DFT results

[r2SCAN meta-GGA] monoclinic AcHO2 (space group P21, #4): electron effective mass m* = 0.40 m_0
[r2SCAN meta-GGA] monoclinic YSc3Al4O12 (space group Pm, #6) (remark: doubtful): electron effective mass m* = 3.59 m_0
[rVV10] Pd2GeO6 (space group C2/m), sheet, 2 layers: electron effective mass m* = 1.16 m_0
[MVS] orthorhombic SrYCuSeTe2 (space group Cmcm, #63): electron effective mass m* = 0.49 m_0
[N12] monoclinic Mg4CdHgZn2Se8 (space group Pm, #6): electron effective mass m* = 0.12 m_0
[TASK] KNaGe2As2 (space group P3m1): electron effective mass m* = 0.30 m_0
[DFT-LDA] trigonal TiP2O6F2 (space group P-3m1, #164), sheet, 2 layers: electron effective mass m* = 0.87 m_0
[r²SCAN+D3(BJ)] monoclinic Hf2ZrSn2S10 (space group Cm, #8), sheet, 1 layer: electron effective mass m* = 0.62 m_0
[HSE12+SOC] monoclinic WMo2S6 (space group Cm, #8) (remark: doubtful): electron effective mass m* = 0.49 m_0
[optB88-vdW] rhombohedral Mg2SeI2 (space group R-3m, #166), sheet, 3 layers: electron effective mass m* = 0.32 m_0
[SCAN+rVV10] CsK2Li3Se3O12 (space group Imm2): electron effective mass m* = 0.62 m_0
[r2SCAN meta-GGA] cubic Cu3InTiSe4 (space group P-43m, #215): electron effective mass m* = 1.16 m_0
[MS2] rhombohedral Nb2Mo2O11 (space group R-3m, #166): electron effective mass m* = 0.67 m_0
[vdW-DF-cx] ScAg3AsPO8 (space group Cm): electron effective mass m* = 0.41 m_0
[HISS] HgZn2SSe2 (space group Cm): electron effective mass m* = 0.13 m_0
[rVV10] trigonal Mg2Al2S3Te2 (space group P-3m1, #164): electron effective mass m* = 0.34 m_0